First-principles data

Cu2BaTe2 in Pnma | DFT (r2SCAN) | crystallographic density D_x 6.67 g/cm³ | energy relative to the most stable decomposition products 28 meV atom⁻¹ | E_coh 3.74 eV/atom
Ta3N4 in Amm2 | DFT (r2SCAN) | crystallographic density D_x 13.69 g/cm³ | energy relative to the most stable decomposition products 45 meV atom⁻¹ | E_coh 7.41 eV/atom | total density of states (TDOS) at E_F 0.19 per eV per atom